First-principles data

We ran r²SCAN+U on alpha-Sr2CrO4 (space group I4/mmm) and found that its modulus of the chromium nuclear quadrupole coupling e²Qq/h is 30.7 MHz and its Cr NQR frequency ν_NQR (highest line) is 15.8 MHz.
We ran r²SCAN on CaScZr2N4 (space group Imma) and found that its modulus of the scandium nuclear quadrupole coupling e²Qq/h is 4.02 MHz and its Sc NQR frequency ν_NQR (highest line) is 0.836 MHz.